Calculated properties

When AlAu$_7$Gd$_2$P$_3$ (No. 119) is calculated with PBE+U, the formation enthalpy is -0.4 eV/atom. When TaNbCo4 (P-6m2) (spins ferromagnetic) is calculated with DFT-PBE, the formation enthalpy is -0.2 eV/atom. We ran PET-OMat-S (machine-learned potential) on Hf$_2$S$_2$SeTe (No. 6) (remark: doubtful: it includes the strain energy of another functional's geometry) and found that its formation enthalpy is -1.1 eV/atom. When CdSnO2 (P4mm) is calculated with vdW-DF-cx (remark: doubtful: it relaxed to a cell whose proportions differ from the given one's by over 8%), the formation enthalpy is -1.1 eV/atom.